Computed values

formula & space group & theory & remark & net moment [μB per atom] \\
\hline
Tb$_2$SnS$_5$ & Pbam, #55 & r²SCAN & 4f moments left out & 0.0 \\